Simulation summary

LaPdP (P63/mmc), Ca_La, sublattice concentration 1/8 by HSE06 (remark: doubtful) => density of states within about 0.4 eV of the Fermi level 0.128 states/eV per atom
LiTiCo4Si2 (P4/mmm) by r2SCAN => density of states within about 0.4 eV of the Fermi level 0.425 states/eV per atom, spin polarisation near the Fermi level 59.26 %, largest spin moment on one atom 0.446 μB
ZrTiTe4 (P2/m), Na substituting for Ti, 1 in 4 by HSE06+D3(BJ) => density of states within about 0.4 eV of the Fermi level 0.275 states/eV per atom
Ba3RuCu2O9 (P-3m1), neutral Ru-on-Cu antisite, 30-atom cell by r2SCAN => density of states within about 0.4 eV of the Fermi level 0.404 states/eV per atom, spin polarisation near the Fermi level 40.04 %, net spin moment of the cell 9.008 μB, largest spin moment on one atom 1.532 μB
Nb6RuAu (Pm-3) by HSE06 => density of states within about 0.4 eV of the Fermi level 0.587 states/eV per atom
YPd5Al (P4/mmm), Ag_Pd (12-fold site), sublattice concentration 1/20 by HSE06 => density of states within about 0.4 eV of the Fermi level 0.213 states/eV per atom
ScCu9In2 (C2/m), v_Cu⁰ (site 1 of 3), calculated in a cell of 36 atoms by r²SCAN+D3(BJ) => density of states within about 0.4 eV of the Fermi level 0.462 states/eV per atom
Nb14ZnSn (P4/mmm), W substituting for Nb (site 1 of 5), 1 in 28 by N12 => density of states within about 0.4 eV of the Fermi level 1.077 states/eV per atom
Co2VGe2 (I4/mmm) by PBEsol => density of states within about 0.4 eV of the Fermi level 1.115 states/eV per atom, spin polarisation near the Fermi level 11.46 %, largest spin moment on one atom 0.680 μB
La2Au3Ag (Fmmm), Hg substituting for Au (site 1 of 2), 1 in 18 by PBEsol => density of states within about 0.4 eV of the Fermi level 0.729 states/eV per atom
MoAl2Cu3 (C2) by PBEsol => density of states within about 0.4 eV of the Fermi level 0.621 states/eV per atom
VSiC2 (P3m1) by PBEsol => density of states within about 0.4 eV of the Fermi level 0.379 states/eV per atom
TaMoAs2 (P-3m1), Nb substituting for Mo, 1 in 9 by PBEsol => density of states within about 0.4 eV of the Fermi level 0.419 states/eV per atom
TaFeAs (Pnma), Mo_Ta, sublattice concentration 1/8 by r2SCAN => density of states within about 0.4 eV of the Fermi level 0.524 states/eV per atom
Pt3Cu2Al3 (P4mm), Al_Cu⁰ (next to 8 Al and 4 Pt), calculated in a cell of 32 atoms by r2SCAN => density of states within about 0.4 eV of the Fermi level 0.349 states/eV per atom
Hf3Ge2 (P4/mbm), Sr substituting for Hf (4-fold site), 1 in 18 by r²SCAN+SOC => density of states within about 0.4 eV of the Fermi level 0.577 states/eV per atom
Co3Al3Si (R-3m), neutral Si-on-Co antisite, 28-atom cell by PBEsol => density of states within about 0.4 eV of the Fermi level 0.552 states/eV per atom, spin polarisation near the Fermi level -0.36 %, net spin moment of the cell 0.821 μB, largest spin moment on one atom 0.132 μB
Sr2PtAuN (P4/mmm), v_Au⁰, calculated in a cell of 30 atoms by r2SCAN => density of states within about 0.4 eV of the Fermi level 0.431 states/eV per atom
Ta4GaB (P4/mcc) by HSE06 => density of states within about 0.4 eV of the Fermi level 0.383 states/eV per atom
Au5Sn (R32), Nb_Au (next to 10 Au and 2 Sn), sublattice concentration 1/20 by vdW-DF-cx => density of states within about 0.4 eV of the Fermi level 0.378 states/eV per atom
Ti6N (P-31m), O_N, sublattice concentration 1/4 by HSE06 => density of states within about 0.4 eV of the Fermi level 0.460 states/eV per atom
A15 Ta3Au, Lu_Au, sublattice concentration 1/8 by rMS-RPBEl => density of states within about 0.4 eV of the Fermi level 1.050 states/eV per atom
Ta4Al3 (P6/mmm), Hf_Ta (8-fold site), sublattice concentration 1/16 by HSEsol => density of states within about 0.4 eV of the Fermi level 0.551 states/eV per atom
Ni3C (R-3c) by r2SCAN => density of states within about 0.4 eV of the Fermi level 0.580 states/eV per atom